S substituting for B (4-fold site) in CrB4 in Pnnm (12.5% S) was studied in TPSS, where its N(E) within ~0.4 eV of EF equals 0.311 states/eV per atom.

Within rVV10, Sb_Te in ZrWS2Te2 in No. 187 (1 out of 8) (remark: doubtful) is found to have a N(E) within ~0.4 eV of EF of 0.540 states/eV per atom.

Within DFT (r2SCAN), Cd_In (site 1 of 2) in Al2In2AsSb3 in No. 160 (1 out of 8) is found to have a N(E) within ~0.4 eV of EF of 0.099 states/eV per atom.

As_Se (site 2 of 4) in W3NbSe8 in No. 187 (1 out of 24) was studied in rVV10, where its N(E) within ~0.4 eV of EF equals 0.380 states/eV per atom.